Relaxed structures from a DFT study of an interstitial O2 molecule in amorphous In-Zn oxide (In:Zn = 1:1)

They can include metastable forms and reference structures, such as a clean host or a free molecule. Learned potentials proposed many of the starting structures, and made any amorphous part.

A periodic cell (In36O92Zn36, net moment 2 μB), relaxed in r2SCAN:
164
Lattice="12.6765 0 0 0 12.6765 0 0 0 12.6765" pbc="T T T"
Zn 11.292 3.019 0.027
Zn 12.511 10.977 0.137
O 11.842 4.848 0.151
O 11.529 9.25 0.197
O 8.531 5.217 0.421
Zn 1.854 1.79 0.477
Zn 10.347 5.949 0.654
Zn 7.015 10.168 0.785
In 1.076 5.29 0.885
O 0.859 7.474 0.934
O 5.584 6.644 0.994
In 4.329 4.959 1.174
Zn 7.532 6.571 1.398
O 3.455 9.815 1.456
O 9.059 0.21 1.736
Zn 11.957 0.956 1.714
Zn 2.438 8.186 1.742
O 2.342 0.401 1.837
O 8.883 9.711 1.778
In 4.065 11.866 1.839
O 5.03 1.138 1.935
O 7.524 2.484 1.928
O 1.84 3.252 1.85
Zn 12.014 8.302 1.898
O 12.186 11.765 1.891
O 11.072 2.606 1.977
O 6.153 11.218 2.12
Zn 7.018 0.465 2.226
O 10.528 7.032 2.207
O 3.331 6.513 2.505
In 10.213 11.22 2.526
Zn 9.367 2.046 2.632
Zn 3.418 2.316 2.683
O 9.569 4.505 2.668
Zn 5.183 7.411 2.714
O 0.423 5.483 2.803
O 4.754 3.888 2.951
O 8.487 4.919 3.111
Zn 1.158 12.411 3.122
O 7.356 7.206 3.24
In 0.168 3.399 3.296
Zn 6.748 3.437 3.406
In 9.241 8.346 3.374
O 11.21 9.428 3.368
O 1.671 8.549 3.579
O 0.051 1.33 3.725
Zn 11.378 6.099 3.78
O 4.992 8.814 3.932
Zn 3.194 9.683 3.93
In 1.883 6.373 4.133
In 6.368 10.491 4.078
O 3.89 11.548 4.085
O 6.8 0.013 4.26
O 11.229 4.239 4.335
O 8.579 2.549 4.383
Zn 0.176 9.548 4.414
O 10.178 12.151 4.415
O 3.384 1.861 4.554
O 8.279 9.782 4.67
O 0.834 11.388 4.697
Zn 4.498 4.613 4.793
In 4.941 0.646 4.9
O 1.403 4.234 4.969
O 6.45 4.596 4.954
O 9.796 6.999 4.958
In 7.855 6.165 5.138
O 0.005 6.748 5.157
In 11.911 0.344 5.389
O 3.714 6.295 5.462
In 8.128 0.998 5.634
In 10.018 3.508 5.755
In 9.607 10.854 5.943
In 4.748 8.213 5.994
O 2.968 9.432 6.014
In 2.121 2.674 6.056
O 5.947 10.084 6.113
In 2.48 11.557 6.092
Zn 11.16 7.7 6.215
O 1.177 0.826 6.302
Zn 0.256 5.215 6.337
O 12.539 9.103 6.293
O 10.247 1.536 6.368
O 6.327 1.979 6.388
O 6.745 7.401 6.404
O 3.907 3.603 6.717
O 8.634 4.787 6.682
Zn 7.674 9.076 6.724
Zn 6.825 3.913 6.843
Zn 1.59 8.281 6.828
O 4.384 12.576 6.827
O 8.131 12.077 6.991
O 9.601 9.117 7.106
O 11.103 11.869 7.082
O 11.429 4.325 7.156
O 1.623 6.234 7.435
In 3.654 5.541 7.636
Zn 12.259 10.435 7.58
In 6.085 11.384 7.684
In 4.764 1.934 7.822
O 1.338 11.354 7.863
O 4.468 7.554 8.03
O 1.313 2.95 8.073
O 5.855 5.047 8.112
Zn 9.914 5.493 8.111
O 11.376 6.995 8.125
In 9.846 0.561 8.278
In 1.05 0.73 8.401
In 6.537 7.1 8.546
O 6.786 9.476 8.647
O 8.443 2.057 8.713
O 1.69 8.627 8.801
O 3.088 1.327 8.946
In 12.096 3.388 8.883
Zn 0.532 7.02 8.881
O 8.619 6.806 8.997
In 10.132 8.363 9.046
O 11.736 1.289 9.188
Zn 3.59 8.639 9.342
O 11.788 9.944 9.431
O 6.006 12.206 9.57
O 5.487 2.398 9.697
O 3.517 4.927 9.738
O 10.53 4.526 9.778
In 1.25 10.423 9.829
Zn 7.093 1.198 9.865
O 3.447 10.565 9.987
O 9.01 12.297 9.97
Zn 9.212 3.136 10.077
In 2.406 3.183 10.117
In 5.652 4.425 10.233
Zn 10.462 11.024 10.335
O 9.19 9.482 10.442
In 7.234 10.552 10.445
O 1.273 12.533 10.366
In 3.518 12.651 10.453
O 0.502 3.785 10.611
O 6.228 6.494 10.554
O 7.724 4.214 10.705
O 0.693 6.738 10.783
Zn 12.293 0.702 11.048
Zn 11.819 5.508 10.96
Zn 2.674 6.322 10.999
In 8.364 6.223 11.091
O 3.693 7.95 11.219
O 10.339 6.949 11.512
O 3.145 1.918 11.683
O 7.097 1.298 11.908
O 9.64 2.344 11.912
Zn 0.34 8.28 11.9
O 5.829 9.661 11.923
O 1.325 10.026 11.909
O 11.101 12.048 11.853
Zn 5.664 7.703 11.957
In 3.679 9.959 12.044
In 9.08 0.266 12.192
O 8.208 11.046 12.242
O 4.294 12.151 12.329
In 5.095 1.607 12.532
O 5.515 3.733 12.472
O 2.781 5.09 12.478
In 9.529 8.965 12.471
O 7.814 7.812 12.559
O 0.013 1.622 12.665
In 7.722 3.305 12.663

A periodic cell (In36O92Zn36, net moment 2 μB), relaxed in HSE06:
164
Lattice="12.6765 0 0 0 12.6765 0 0 0 12.6765" pbc="T T T"
Zn 11.266 3.017 0.082
Zn 12.495 10.964 0.132
O 11.848 4.842 0.166
O 11.512 9.235 0.185
O 8.519 5.21 0.427
Zn 1.836 1.812 0.489
Zn 10.343 5.964 0.632
Zn 7.022 10.195 0.774
In 1.07 5.29 0.911
O 0.862 7.472 0.947
O 5.577 6.656 0.997
In 4.34 4.972 1.17
Zn 7.523 6.588 1.376
O 3.447 9.83 1.424
O 9.046 0.17 1.725
Zn 11.97 0.946 1.711
O 2.354 0.414 1.844
Zn 2.442 8.192 1.76
O 8.901 9.695 1.762
In 4.063 11.869 1.825
O 5.027 1.135 1.895
O 7.529 2.483 1.927
O 1.821 3.251 1.869
Zn 11.992 8.286 1.882
O 12.191 11.755 1.891
O 11.059 2.572 2.012
O 6.149 11.212 2.127
Zn 6.998 0.465 2.223
O 10.524 7.007 2.221
O 3.345 6.519 2.526
In 10.226 11.198 2.512
O 9.585 4.496 2.626
Zn 9.354 1.971 2.651
Zn 3.415 2.309 2.688
Zn 5.193 7.397 2.741
O 0.445 5.479 2.825
O 4.749 3.897 2.935
O 8.566 4.889 3.12
Zn 1.167 12.42 3.132
O 7.381 7.175 3.243
In 0.163 3.398 3.321
Zn 6.719 3.41 3.403
In 9.245 8.34 3.37
O 11.215 9.412 3.358
O 1.696 8.55 3.598
O 0.067 1.333 3.743
Zn 11.398 6.097 3.801
O 5.009 8.818 3.949
Zn 3.211 9.689 3.96
In 1.894 6.377 4.135
In 6.375 10.498 4.078
O 3.89 11.556 4.066
O 6.779 0.029 4.273
O 11.238 4.238 4.345
O 8.573 2.542 4.39
Zn 0.182 9.554 4.405
O 10.231 12.122 4.39
O 3.424 1.889 4.57
O 8.283 9.795 4.647
O 0.863 11.385 4.704
Zn 4.506 4.622 4.787
In 4.915 0.612 4.915
O 6.461 4.606 4.938
O 1.419 4.221 4.979
O 9.786 7.013 4.965
In 7.855 6.176 5.155
O 0.031 6.752 5.166
In 11.916 0.343 5.384
O 3.718 6.297 5.47
In 8.083 1.037 5.663
In 10.034 3.507 5.753
In 9.594 10.887 5.92
In 4.756 8.217 6.004
O 2.987 9.444 6.034
In 2.132 2.668 6.059
O 5.955 10.094 6.108
In 2.464 11.547 6.123
Zn 11.174 7.708 6.208
O 1.189 0.824 6.305
O 10.237 1.536 6.35
Zn 0.27 5.208 6.334
O 12.546 9.114 6.286
O 6.307 1.99 6.416
O 6.746 7.405 6.408
O 8.644 4.783 6.664
Zn 7.677 9.079 6.714
O 3.895 3.596 6.759
Zn 6.819 3.928 6.839
Zn 1.59 8.282 6.822
O 4.374 12.565 6.836
O 8.128 12.09 6.962
O 9.599 9.159 7.09
O 11.096 11.885 7.063
O 11.437 4.324 7.162
O 1.634 6.233 7.45
In 3.656 5.544 7.644
Zn 12.239 10.443 7.57
In 6.103 11.377 7.674
In 4.744 1.921 7.837
O 1.319 11.366 7.875
O 4.469 7.557 8.027
O 1.315 2.93 8.068
O 5.853 5.063 8.112
Zn 9.921 5.49 8.117
O 11.36 7.015 8.121
In 9.86 0.58 8.266
In 1.038 0.736 8.396
In 6.535 7.106 8.549
O 6.791 9.453 8.64
O 8.465 2.062 8.717
O 1.682 8.639 8.793
In 12.108 3.396 8.876
Zn 0.521 7.035 8.877
O 3.078 1.312 8.972
O 8.615 6.81 8.997
In 10.104 8.38 9.01
O 11.74 1.309 9.173
Zn 3.573 8.646 9.336
O 11.778 9.942 9.417
O 6.1 12.171 9.54
O 5.496 2.402 9.682
O 3.527 4.914 9.746
O 10.544 4.514 9.775
In 1.227 10.415 9.823
Zn 7.104 1.193 9.853
O 3.419 10.589 10.002
O 9.065 12.324 9.961
Zn 9.218 3.135 10.098
In 2.409 3.183 10.094
In 5.664 4.42 10.219
Zn 10.463 11.021 10.34
O 9.191 9.476 10.431
In 7.23 10.529 10.434
O 1.221 12.529 10.36
O 6.233 6.485 10.545
In 3.385 12.662 10.52
O 0.525 3.798 10.582
O 7.723 4.216 10.715
O 0.69 6.739 10.775
Zn 12.254 0.72 11.046
Zn 11.83 5.49 10.971
Zn 2.668 6.312 11.01
In 8.36 6.218 11.087
O 3.692 7.953 11.205
O 10.323 6.932 11.517
O 3.131 1.932 11.685
O 7.09 1.303 11.903
O 9.627 2.338 11.933
Zn 5.662 7.699 11.946
Zn 0.35 8.273 11.91
O 5.831 9.661 11.912
O 1.31 10.024 11.89
O 11.093 12.048 11.863
In 3.69 9.955 12.029
In 9.074 0.261 12.182
O 8.209 11.046 12.211
O 4.276 12.158 12.319
In 5.091 1.61 12.507
O 5.508 3.731 12.466
O 2.775 5.119 12.519
O 7.818 7.808 12.533
In 9.523 8.957 12.451
O 0.001 1.632 12.66
In 7.711 3.302 12.665

A periodic cell (In36O90Zn36), relaxed in r2SCAN:
162
Lattice="12.6765 0 0 0 12.6765 0 0 0 12.6765" pbc="T T T"
O 11.891 4.827 0.138
Zn 12.507 10.967 0.135
O 11.537 9.233 0.198
Zn 1.844 1.785 0.476
O 8.596 5.102 0.552
Zn 10.381 5.851 0.713
Zn 7.032 10.182 0.789
In 1.108 5.275 0.9
O 0.87 7.462 0.932
O 5.607 6.609 1.01
In 4.341 4.931 1.171
Zn 7.559 6.472 1.412
O 3.467 9.809 1.463
O 9.071 0.233 1.729
Zn 11.878 0.972 1.694
Zn 2.441 8.182 1.741
O 8.874 9.681 1.77
In 4.079 11.866 1.845
O 2.362 0.415 1.851
O 5.05 1.134 1.941
O 7.526 2.519 1.935
O 11.04 2.661 1.907
O 1.814 3.248 1.851
Zn 12.011 8.269 1.895
O 12.165 11.781 1.877
O 6.167 11.222 2.122
Zn 7.053 0.474 2.227
O 10.519 7.004 2.212
O 3.323 6.493 2.493
In 10.194 11.213 2.513
Zn 9.369 2.194 2.633
Zn 3.389 2.301 2.685
Zn 5.174 7.374 2.708
O 0.414 5.494 2.802
O 4.739 3.87 2.96
Zn 1.119 12.43 3.086
In 0.089 3.418 3.275
O 7.452 7.033 3.252
Zn 6.751 3.445 3.409
In 9.24 8.316 3.372
O 11.208 9.419 3.354
O 1.685 8.54 3.582
O 12.671 1.34 3.696
Zn 11.344 6.082 3.79
O 5.031 8.776 3.924
Zn 3.223 9.66 3.923
O 11.04 4.226 4.147
In 1.872 6.362 4.128
In 6.359 10.501 4.08
O 3.943 11.522 4.084
O 6.82 0.024 4.254
O 8.544 2.623 4.37
Zn 0.181 9.552 4.393
O 10.165 12.143 4.403
O 3.368 1.826 4.552
O 8.269 9.761 4.654
O 0.846 11.393 4.668
Zn 4.511 4.612 4.792
In 4.959 0.656 4.892
O 6.473 4.596 4.94
O 1.345 4.214 4.962
O 9.806 7.007 4.986
In 7.89 6.137 5.159
O 12.671 6.729 5.154
In 11.902 0.341 5.371
O 3.716 6.286 5.456
In 8.145 1.023 5.609
In 10.041 3.53 5.724
In 9.593 10.852 5.926
In 2.113 2.672 6.036
In 4.766 8.196 5.994
O 2.994 9.431 6.002
O 5.955 10.073 6.114
In 2.491 11.558 6.066
Zn 11.188 7.703 6.213
O 1.163 0.825 6.285
O 10.227 1.545 6.339
O 12.564 9.107 6.28
O 6.33 1.982 6.375
Zn 0.288 5.23 6.363
O 6.761 7.382 6.407
O 3.909 3.603 6.691
O 8.647 4.773 6.7
Zn 7.678 9.063 6.713
Zn 6.84 3.9 6.845
Zn 1.614 8.296 6.828
O 4.395 12.576 6.816
O 8.13 12.089 6.97
O 11.449 4.319 7.128
O 9.605 9.124 7.099
O 11.1 11.869 7.06
O 1.645 6.244 7.438
In 3.671 5.533 7.637
Zn 12.268 10.445 7.563
In 6.098 11.383 7.678
In 4.765 1.935 7.811
O 1.357 11.347 7.845
O 4.485 7.545 8.033
O 1.328 2.946 8.061
O 5.867 5.036 8.11
Zn 9.931 5.491 8.108
O 11.389 6.993 8.123
In 9.841 0.549 8.262
In 1.065 0.723 8.385
In 6.557 7.091 8.553
O 6.806 9.471 8.645
O 8.441 2.044 8.708
O 1.71 8.627 8.8
O 3.1 1.323 8.944
In 12.106 3.376 8.863
Zn 0.545 7.029 8.881
O 8.638 6.797 9.009
In 10.135 8.367 9.025
O 11.74 1.276 9.162
Zn 3.608 8.629 9.349
O 11.795 9.939 9.411
O 6.007 12.194 9.57
O 5.504 2.398 9.682
O 3.527 4.915 9.735
O 10.547 4.516 9.763
In 1.259 10.419 9.824
Zn 7.095 1.182 9.863
O 9.009 12.264 9.948
O 3.459 10.554 9.995
Zn 9.223 3.127 10.056
In 2.414 3.173 10.119
In 5.665 4.416 10.237
Zn 10.462 10.998 10.338
O 1.283 12.526 10.349
In 7.255 10.543 10.442
O 9.205 9.444 10.464
In 3.529 12.641 10.452
O 0.503 3.758 10.601
O 6.246 6.476 10.557
O 7.749 4.214 10.726
O 0.711 6.733 10.778
Zn 12.297 0.687 11.026
Zn 11.833 5.505 10.96
Zn 2.69 6.314 11.001
In 8.397 6.194 11.107
O 3.718 7.938 11.226
O 10.353 6.894 11.559
O 3.152 1.904 11.685
O 11.107 12.035 11.837
O 7.103 1.283 11.908
O 9.659 2.319 11.868
Zn 0.357 8.273 11.902
O 5.858 9.639 11.934
O 1.331 10.023 11.907
Zn 5.699 7.681 11.974
In 3.703 9.947 12.049
In 9.095 0.252 12.188
O 8.222 11.04 12.237
O 4.303 12.137 12.332
In 5.099 1.595 12.54
O 5.528 3.718 12.464
O 2.799 5.068 12.468
In 9.542 8.897 12.485
Zn 11.32 3.011 12.632
O 7.834 7.725 12.572
O 0.014 1.59 12.653
In 7.744 3.27 12.657
